{"compound": "(101) symmetric tilt grain boundary about the [010] axis in θ-CuAl2, with Cl replacing Al", "system": "4.34 solute atoms per nm²", "method": "r2SCAN", "remark": "a lower structure of the clean boundary exists", "d_min(Cl-Al) [Å]": 2.46, "d_min(Cl-Cu) [Å]": 2.78, "Bader partial charge on the Cl solute [e]": -1.04, "grain boundary expansion relative to the clean boundary, measured along the boundary normal [Å]": 0.26}
{"compound": "TiAl3", "space_group": "I4/mmm", "system": "Cl migration by the interstitial mechanism, at the highest saddle for diffusion in three dimensions, Cl next to 3 Al and 2 Ti, host Al displaced off the lattice sites", "method": "r2SCAN", "shortest Cl-Al interatomic distance [Å]": 2.10, "shortest Cl-Ti interatomic distance [Å]": 2.43, "d(Cl–V_Al) with the vacancy at the nearest ideal Al site [Å]": 1.35}
{"compound": "Cl on the Sc site at the Σ5 (310)[001] symmetric tilt grain boundary of L1_2 Al3Sc", "system": "0.95 solute atoms per nm²", "method": "r2SCAN", "d_min(Cl-Al) [Å]": 2.50, "d_min(Cl-Sc) [Å]": 2.57, "grain boundary expansion relative to the clean boundary, measured along the boundary normal [Å]": 0.03}